Simulation summary

A Ga atom (bonded to 4 O; 3.55 Å from the defect) at an O vacancy holding one H (charge +1; as H on metal; the missing O was bonded to 2 In, 1 Ga and 1 Zn; nearest metals Ga at 1.7 Å, In at 2.4 Å, Zn at 2.6 Å, In at 2.8 Å and Zn at 3.2 Å) in non-crystalline InGaZnO₄ was studied in HSE06 on r2SCAN geometries (remark: such values missed their lab check; a learned potential made the glass), where its quadrupole coupling C_Q of ⁷¹Ga equals 13.2 MHz.